Task: estimate the LDA result for LiTeF5 (space group #5).
Answer: average volume per atom 13 Å^3/atom

Task: estimate the r2SCAN result for LiNaB2O4 (space group #146).
Answer: average volume per atom 10 Å^3/atom